Calculated properties

## indium(III) phosphide (space group F-43m), P primary knock-on atom (PKA), 144-atom cell, T = 0 K, struck atom bound to 4 In atoms, initial momentum tilted about 3° from [110] and 33° from the direction of a bonding partner, P atom 4.2 Å forward along the recoil axis at a lateral offset of 0.2 Å
r2SCAN molecular dynamics results
remark: may be off, as a trajectory didn't conserve energy well
farthest excursion of the struck atom (after a recoil of 15.7 eV): 5.28 Å

## antimony tritelluride, Sb primary knock-on atom (PKA), tetradymite structure, PKA bonded to 6 Te, 140-atom supercell at 0 K, r2SCAN+rVV10 lattice, recoil about 3° off a bond axis, pointing away from that neighbour, 3° from the nearest bond direction, 127° from the c axis, impact parameter 0.2 Å with the Te atom 3.2 Å ahead
r2SCAN molecular dynamics results
farthest excursion of the struck atom (after a recoil of 22.6 eV): 1.59 Å
farthest excursion of the struck atom (after a recoil of 24.8 eV): 1.62 Å

## disilicon dinitride oxide, O primary knock-on atom (PKA), sinoite structure, axes c < b < a, PKA bonded to 2 Si, 200-atom supercell, 0 K, recoil about 3° off the line of one of its bonds, towards that neighbour, 3° from the nearest bond direction, 84° from the c axis, impact parameter 0.1 Å to the Si atom 1.6 Å ahead
r2SCAN molecular dynamics results
farthest excursion of the struck atom (after a recoil of 11.9 eV): 0.71 Å
farthest excursion of the struck atom (after a recoil of 14.3 eV): 0.84 Å
farthest excursion of the struck atom (after a recoil of 17.2 eV): 0.96 Å
farthest excursion of the struck atom (after a recoil of 20.6 eV): 1.07 Å
farthest excursion of the struck atom (after a recoil of 24.8 eV): 1.25 Å
farthest excursion of the struck atom (after a recoil of 29.7 eV): 1.64 Å

## tungsten disulphide, W primary knock-on atom (PKA), 2H polytype (6 S neighbours), 150-atom box at 0 K on the r2SCAN+rVV10 lattice, knock-on aimed ~3° off one bond, into its partner, 3° from head-on at a bonded neighbour, 130° from the c axis, clearing the S atom 2.4 Å ahead by 0.1 Å
r2SCAN molecular dynamics results
farthest excursion of the struck atom (after a recoil of 29.7 eV): 4.84 Å

## MgO (space group Fm-3m), recoiling Mg atom, bonded to 6 O, 184-atom cell at 0 K, kicked along [-1 -0.88 -0.23], 42° from pointing at a bonded neighbour, on a line that passes 0.6 Å from the Mg atom 2.9 Å ahead
r2SCAN molecular dynamics results
farthest excursion of the struck atom (after a recoil of 35.7 eV): 2.41 Å
farthest excursion of the struck atom (after a recoil of 42.8 eV): 2.55 Å
farthest excursion of the struck atom (after a recoil of 51.4 eV): 2.89 Å
farthest excursion of the struck atom (after a recoil of 61.6 eV): 3.13 Å
farthest excursion of the struck atom (after a recoil of 67.5 eV): 3.24 Å
farthest excursion of the struck atom (after a recoil of 74 eV): 3.38 Å